DFT results

* Nb₄N₃ [I4/mmm], Ta-for-Nb substitution (TaNb), most stable of the symmetry-inequivalent sites, chemical-potential limits from the pure elements or the onset of spontaneous vacancies, other compounds neglected: RPBE on r2SCAN geometries (remark: not checked against measurements) defect formation energy of dissolved Ta, Nb-rich chemical potentials, bulk Ta reference 0.02 eV, defect formation energy of dissolved Ta, N-rich chemical potentials, bulk Ta reference -1.36 eV
* α-cristobalite SiO₂(101) slab bearing 4.9 single silanols (≡Si-OH) per square nanometer of surface, band of the scissor of CH2 bonded to two C (mixed with the bend of CH bonded to two C and Ir; C-C stretch of CH bonded to two C and Ir; 5 modes per cell) at the reacting site after the step O-H* + Ir(EtCp)(cod) → O-Ir(cod)* + EtCpH (cod = 1,5-cyclooctadiene), 1.6 nm² surface cell: DFT (PBEsol) (remark: not checked against measurements; another conformer than in r2SCAN+rVV10; the product may have lower forms; rough, from few k-points) absolute IR intensity A per cell (E ∥ surface, both directions summed) 19 km/mol
* initially bare rutile GeO2(110), after replacing 3.7 O per nm² by S, reaction O(surface) + H2S(g) → S(surface) + H2O(g), 1.07 nm² supercell: rev-vdW-DF2//r2SCAN+rVV10 (remark: not checked against measurements; a rebuilt layer, which a real surface needn't reach; sensitive to the slab's thickness) integral reaction energy at this coverage, averaged from zero coverage 0.08 eV, average reaction energy from 2.8 per nm² to this coverage 0.06 eV
* N_O defect in a-Ga-Zn-O (Ga/Zn = 1/2), E_F = E_C, with ½N₂ and ½O₂ as reference states: HSE06 hybrid DFT (remark: a learned potential made the glass; not checked against measurements, and a related check on crystals missed; a single hole may be bound too weakly) standard deviation of the formation energy over sites, charge state 0 0.21 eV